Computed values

Task: estimate the MS2 result for Pd2Pt4Ge3 [Amm2] (remark: doubtful: it includes the strain energy of another functional's geometry).
Answer: E_mix (ref. Pd2Ge and Pt2Ge, both P-62m) 3.922 meV atom⁻¹

Q: What does r²SCAN give for BeCd3Zn2S6 [P3m1]?
A: The lattice constant a is 3.900 Å and the length of lattice vector c is 19.61 Å.

Q: What does PBE give for Si2GeC [P-4m2] (remark: doubtful: the cell and its end members may not have kept one structure)?
A: The E_mix (ref. SiGe and SiC, both F-43m) is 427.2 meV atom⁻¹.

Q: What does PBEsol give for a neutral O vacancy in rutile SnO2 [P42/mnm] (24-atom cell, O-rich)?
A: The E_f is 4.14 eV.

Q: What does SevenNet-0 (machine-learned potential) give for C_Si^0 (site 1 of 3) in ordered Sn0.5Si0.5C [P3m1] (36-atom cell, from the pure elements)?
A: The E_f is 5.35 eV.

Task: estimate the WC result for a (111)-oriented face-centered cubic metallic rhodium surface (8.9 Å film) (remark: doubtful: it includes the strain energy of another functional's geometry).
Answer: surface formation energy 2.41 J/m²

Q: What does LDA give for a neutral P vacancy (site 3 of 4) in Ga5NP4 [R3m] (30-atom cell)?
A: The computed gap between the highest occupied and lowest unoccupied levels is 0.000 eV.

Q: What does PBEsol give for I substituting for Cl in α-CsCl [Pm-3m] (1 in 16)?
A: The computed largest gap near E_F is 4.827 eV and the computed gap between the highest occupied and lowest unoccupied levels is 4.827 eV.
Measurements on undoped CsCl (Pm-3m) find a band gap of 8.2 eV.

Task: estimate the RPBE result for InGaAsSb [R3m].
Answer: density of states within about 0.2 eV of the Fermi energy 0.073 states/eV per atom

Task: estimate the PBEsol result for V_Mo^0 in cubic perovskite BaMoO3 (40-atom cell).
Answer: density of states within about 0.4 eV of the Fermi energy 0.350 states/eV per atom

Task: estimate the PBE+D3(BJ) result for a sheet of TiZrPTe2 [C2/m] (1 layer).
Answer: formation energy per atom -0.94 eV per atom

Task: estimate the HSEsol result for CuAu-ordered Al0.5Ga0.5As (remark: doubtful: it includes the strain energy of another functional's geometry).
Answer: E_mix (ref. AlAs and GaAs, both F-43m) 3.078 meV atom⁻¹